Simulation summary

Compound  Space group  Case  Functional  Remark  Formation energy E_f [eV]
PbSi5C6  P3m1  neutral Si-on-C antisite (site 1 of 6), 36-atom cell, from the pure elements  DFT (PBE)  doubtful: it includes the strain energy of another functional's geometry  3.2